Computed values

LaFeCo₃B (#191) | DFT (r2SCAN) | unscreened Drude plasma frequency ħω_p: 3.14 eV | smallest eigenvalue of the unscreened plasma frequency tensor: 2.39 eV | lowest plasmon energy ħω_pl: 11.83 eV | solar absorptance at zero transmittance: 42 % | T_vis of a 10 nm film: 18 % | width of the hyperbolic region: 0.00 eV
La₅Sb₄S (#71) | r2SCAN+rVV10 | unscreened Drude plasma frequency ħω_p: 2.69 eV | smallest eigenvalue of the unscreened plasma frequency tensor: 2.42 eV | lowest plasmon energy ħω_pl: 0.81 eV | spectral width of the transmission window above the plasmon: 0.16 eV | solar absorptance at zero transmittance: 65 % | T_vis of a 10 nm film: 42 %